| compound | symmetry | case | functional | ΔE relative to the WZ phase [meV per atom] |
|---|---|---|---|---|
| wurtzite CdO | P6_3mc | relaxed from Cmc2_1 | RPA@r2SCAN | 0.010 |
| ZnS | P6_3/mmc | - | CHGNet 0.3.0 (machine-learned potential) | 305.3 |